Computed values

Si on Zn's site with added H near the interface of amorphous HfO2 on amorphous InGaZn4O7, 2.3 Å into the amorphous InGaZn4O7 from interface 1; DFT (r2SCAN) (remark: one site in one model; not checked against measurements); H dissociation energy to interstitial H 5.8 Å into a-InGaZn4O7, E_F at the VBM of a-InGaZn4O7 0.08 eV; binding energy relative to interstitial H 5.8 Å into amorphous InGaZn4O7, bound positive, midgap Fermi level of amorphous InGaZn4O7 0.08 eV; hydrogen binding energy with respect to interstitial H 5.8 Å into amorphous InGaZn4O7 (positive = bound), Fermi level at the conduction-band minimum of amorphous InGaZn4O7 0.08 eV